1. orthorhombic NaBF₄: G₀W₀@r2SCAN calculated Eg^dir (G0W0+SOC) 14.42 eV, calculated difference between the direct and fundamental band gaps (G0W0+SOC) 0.28 eV
2. tetragonal Ba₈As₅Cl (No. 82): G₀W₀@r2SCAN (with r2SCAN's spin-orbit coupling added) calculated Eg^dir (G0W0+SOC) 1.87 eV, calculated difference between the direct and fundamental band gaps (G0W0+SOC) 0.00 eV
3. rhombohedral ZnGaPS (No. 160): G₀W₀@r2SCAN (with r2SCAN's spin-orbit coupling added) calculated Eg^dir (G0W0+SOC) 3.02 eV, calculated difference between the direct and fundamental band gaps (G0W0+SOC) 0.02 eV
4. trigonal ZnRe₂O₈ (No. 164): G₀W₀@r2SCAN (with r2SCAN's spin-orbit coupling added) calculated Eg^dir (G0W0+SOC) 6.85 eV, calculated difference between the direct and fundamental band gaps (G0W0+SOC) 0.06 eV
5. orthorhombic SrCaSn (No. 62): G₀W₀@r2SCAN (with r2SCAN's spin-orbit coupling added) calculated Eg^dir (G0W0+SOC) 0.80 eV, calculated difference between the direct and fundamental band gaps (G0W0+SOC) 0.00 eV
6. Sr-hardystonite (Sr₂ZnSi₂O₇): G₀W₀@r2SCAN (with r2SCAN's spin-orbit coupling added) calculated Eg^dir (G0W0+SOC) 7.49 eV, calculated difference between the direct and fundamental band gaps (G0W0+SOC) 0.41 eV
7. cubic Sr₃CdS₄ (No. 215): G₀W₀@r2SCAN (with r2SCAN's spin-orbit coupling added) calculated Eg^dir (G0W0+SOC) 3.92 eV, calculated difference between the direct and fundamental band gaps (G0W0+SOC) 0.10 eV
8. orthorhombic SrCaAl₄O₈ (No. 44): G₀W₀@r2SCAN (with r2SCAN's spin-orbit coupling added) calculated Eg^dir (G0W0+SOC) 7.69 eV, calculated difference between the direct and fundamental band gaps (G0W0+SOC) 0.29 eV
9. monoclinic Ir₂S₇ (No. 11): G₀W₀@r2SCAN (with r2SCAN's spin-orbit coupling added) calculated Eg^dir (G0W0+SOC) 1.85 eV, calculated difference between the direct and fundamental band gaps (G0W0+SOC) 0.04 eV
10. monoclinic BeP₂ (No. 15): G₀W₀@r2SCAN calculated Eg^dir (G0W0+SOC) 1.89 eV, calculated difference between the direct and fundamental band gaps (G0W0+SOC) 0.10 eV
11. monoclinic K₆Si₂O₇ (No. 14): G₀W₀@r2SCAN calculated Eg^dir (G0W0+SOC) 6.83 eV, calculated difference between the direct and fundamental band gaps (G0W0+SOC) 0.00 eV
12. TlAg2AlTe4 (I-4): G₀W₀@r2SCAN (with r2SCAN's spin-orbit coupling added) calculated Eg^dir (G0W0+SOC) 0.71 eV, calculated difference between the direct and fundamental band gaps (G0W0+SOC) 0.00 eV
13. monoclinic Pb₂O₃ (No. 14): G₀W₀@r2SCAN (with r2SCAN's spin-orbit coupling added) calculated Eg^dir (G0W0+SOC) 2.31 eV, calculated difference between the direct and fundamental band gaps (G0W0+SOC) 0.09 eV
14. tetragonal double perovskite Sr₂GaSbO₆: G₀W₀@r2SCAN (with r2SCAN's spin-orbit coupling added) calculated Eg^dir (G0W0+SOC) 3.85 eV, calculated difference between the direct and fundamental band gaps (G0W0+SOC) 0.00 eV
15. monoclinic InVO4 (C2/m): G₀W₀@r2SCAN (with r2SCAN's spin-orbit coupling added) calculated Eg^dir (G0W0+SOC) 5.39 eV, calculated difference between the direct and fundamental band gaps (G0W0+SOC) 0.13 eV
16. monoclinic InSbSe (No. 12): G₀W₀@r2SCAN (with r2SCAN's spin-orbit coupling added) calculated Eg^dir (G0W0+SOC) 1.77 eV, calculated difference between the direct and fundamental band gaps (G0W0+SOC) 0.17 eV
17. orthorhombic AgAlTeSe (No. 24): G₀W₀@r2SCAN (with r2SCAN's spin-orbit coupling added) calculated Eg^dir (G0W0+SOC) 2.22 eV, calculated difference between the direct and fundamental band gaps (G0W0+SOC) 0.00 eV
18. orthorhombic Bi₂Se₂S (No. 62): G₀W₀@r2SCAN (with r2SCAN's spin-orbit coupling added) calculated Eg^dir (G0W0+SOC) 1.05 eV, calculated difference between the direct and fundamental band gaps (G0W0+SOC) 0.06 eV
19. monoclinic HgCd₂Te₃ (No. 9): G₀W₀@r2SCAN (with r2SCAN's spin-orbit coupling added) calculated Eg^dir (G0W0+SOC) 0.78 eV, calculated difference between the direct and fundamental band gaps (G0W0+SOC) 0.00 eV
20. In2TeS5 (P1): G₀W₀@r2SCAN (with r2SCAN's spin-orbit coupling added) calculated Eg^dir (G0W0+SOC) 2.95 eV, calculated difference between the direct and fundamental band gaps (G0W0+SOC) 0.14 eV
21. cubic ordered Mg₀.₇₅Zn₀.₂₅S (No. 215): G₀W₀@r2SCAN (with r2SCAN's spin-orbit coupling added) calculated Eg^dir (G0W0+SOC) 4.91 eV, calculated difference between the direct and fundamental band gaps (G0W0+SOC) 0.00 eV
22. tetragonal LiIn₅Te₈ (No. 111): G₀W₀@r2SCAN (with r2SCAN's spin-orbit coupling added) calculated Eg^dir (G0W0+SOC) 1.42 eV, calculated difference between the direct and fundamental band gaps (G0W0+SOC) 0.00 eV
23. 3R-MoS2 (R3m): G₀W₀@r2SCAN (with r2SCAN's spin-orbit coupling added) calculated Eg^dir (G0W0+SOC) 2.02 eV, calculated difference between the direct and fundamental band gaps (G0W0+SOC) 0.65 eV
24. ilmenite NaSbO₃: G₀W₀@r2SCAN (with r2SCAN's spin-orbit coupling added) calculated Eg^dir (G0W0+SOC) 5.89 eV, calculated difference between the direct and fundamental band gaps (G0W0+SOC) 0.18 eV